Computed values

Compound  Space group  System  Functional  Remark  Result
W2Ru3Al  P4/mmm  on the lattice of Ti2Ru3Al  DFT-PBEsol  -  resistivity times mean free path, ρλ (along c) 15.67 10⁻¹⁶ Ω m²
cubic Mn2FeIn  F-43m  -  DFT (r2SCAN)  not the ground state; without LO-TO splitting  top optical phonon 212 cm-1
tetragonal Rb2SF4Cl2  I4/m  -  mBEEF  -  hole mass (harmonic mean over directions) 2.114 m_e
monoclinic Sb2Te2O7  C2/m  -  DFT (r2SCAN)  doubtful  hole mass (harmonic mean over directions) 1.092 m_e